DFT results

Formula & Case & Theory & Remark & Log10 of the forward rate per second (at 125 °C) & Log10 of the forward rate per second (at 400 °C) & Log10 of the reverse rate per second (at 125 °C) & Log10 of the reverse rate per second (at 400 °C) \\
\hline
regular Hf-O bond near the a-HfO$_2$/a-In$_2$O$_3$ interface & 2.0 Å into the amorphous HfO2 from interface 1, total charge 0, reaction: among the atoms of Hf-O + HF, a step that breaks In-O, In-O, In-O, In-O, In-O, Hf-O, Hf-O, Hf-F, Hf-O, Hf-O and Hf-F and forms In-O, In-O, In-O, In-O, Hf-O, Hf-O, Hf-F, Hf-F, Hf-O and Hf-O & HSE06 + transition-state theory with a kT/h prefactor & one path at one site in one model; a more direct path may be much lower; may include a change elsewhere in the stack; not checked against measurements & -5.2 & 2.4 & 2.8 & 7.2 \\
Si_2O≡Si dangling bond near the interface in Si(001)/SiO$_2$/HfO$_2$ & 0.5 Å into the Si from interface 4, the lower (001) face of Si against SiO2, total charge 0, reaction: Si-F → bare Si + F in a nearby bond & HSE06 + transition-state theory with a kT/h prefactor & one path at one site in one model; the bonds that change differ from those named; not checked against measurements & -22.0 & -7.5 & 3.3 & 7.5 \\
pristine In–O bond near the a-SiO$_2$/a-InGaZnO$_4$ interface (structural model 2) & 0.4 Å into the amorphous SiO2 from interface 1, total charge 0, reaction: among the atoms of In-O + HCl, a step that breaks In-O, In-O and In-O and forms In-O, In-O, In-Cl and Zn-O & r2SCAN + transition-state theory with a kT/h prefactor & one path at one site in one model; a more direct path may be much lower; an end point may not be fully relaxed; may include a change elsewhere in the stack; not checked against measurements & 5.6 & 8.8 & 5.8 & 9.0 \\